Calculations on a top Zr atom (originally bonded to 6 O) carrying 1 acnac (the surface has 1 H on its O atoms; acnac = 4-iminopent-2-en-2-olate) on ZrO2(-111) (monoclinic phase, bare surface) (surface unit cell of 1.33 nm²) with r²SCAN+rVV10 yield a net Bader charge on the Zr atom of 2.72 e, a combined Bader charge of the ligands of -0.66 e, a Δz of the Zr atom (positive outward) of 0.10 Å, a minimum Zr-surface bond length of 2.11 Å and a no. of Zr-surface bonds left of 6. With r²SCAN+rVV10, we obtain for a top Zr atom (originally bonded to 6 F) carrying 2 Br (the surface has 2 F fewer) on β-ZrF4(100) (1.54 nm² cell) (remark: a state may be metastable) a net Bader charge on the Zr atom of 2.64 e, a combined Bader charge of the ligands of -1.08 e, a Δz of the Zr atom (positive outward) of 0.07 Å, a minimum Zr-surface bond length of 2.11 Å and a no. of Zr-surface bonds left of 5. Calculations on a top Zr atom (originally bonded to 6 F) carrying 2 OiPr (the surface has 2 F fewer) on (100) face of β-ZrF4 (surface unit cell of 1.54 nm²) with r²SCAN+rVV10 (remark: a state may be metastable) yield a net Bader charge on the Zr atom of 2.75 e, a combined Bader charge of the ligands of -1.07 e, a Δz of the Zr atom (positive outward) of 0.05 Å, a minimum Zr-surface bond length of 2.06 Å and a no. of Zr-surface bonds left of 4. With r2SCAN meta-GGA, we obtain for Zr_Ti in cubic SrTiO3 (Pm-3m) a Bader charge of the Zr atom in charge state 0 of 2.62 e. Calculations on Zr on W's site beside a vacancy of Se in free-standing monolayer 2H-WSe2 with HSE06 hybrid DFT (remark: such sites, shapes and spins missed their lab check) yield a Bader partial charge on the Zr atom, cell charge -1 of 1.71 e, a M_tot (spin only, q = -2) of 0.0 μB, a shortest Zr–Se interatomic distance at charge -2 of 2.63 Å and a Bader partial charge on the Zr atom, cell charge -2 of 1.72 e. With r2SCAN meta-GGA, we obtain for Zr on Y's site in rhombohedral YOF (R-3m) (remark: this charge state isn't settled; may be far off, from a poor partition) a Bader charge of the Zr atom in charge state -1 of 1.98 e and a Bader charge of the Zr atom in charge state -3 of 1.92 e. With r2SCAN meta-GGA, we obtain for Zr_Cu in Cu2O (Pn-3m) a Bader charge of the Zr atom in charge state +3 of 2.38 e and a Bader charge of the Zr atom in charge state +1 of 2.34 e. Calculations on Zr_Ba in tetragonal BaTiO3 (P4mm) with r2SCAN meta-GGA (remark: the perfect host is probably unstable at 0 K) yield a Bader charge of the Zr atom in charge state +2 of 2.61 e. With r2SCAN meta-GGA, we obtain for Zr_Zn in wurtzite ZnO a Bader charge of the Zr atom in charge state +2 of 2.54 e. Calculations on Zr_Ga in ordered Ga0.125Al0.875N (Cm) (atomically ordered alloy) with r2SCAN meta-GGA yield a Bader charge of the Zr atom in charge state +1 of 2.31 e. Calculations on Zr_Mo in 3R-MoS2 (R3m) with r²SCAN+rVV10 yield a Bader charge of the Zr atom in charge state -1 of 1.88 e and a Bader charge of the Zr atom in charge state -2 of 1.85 e.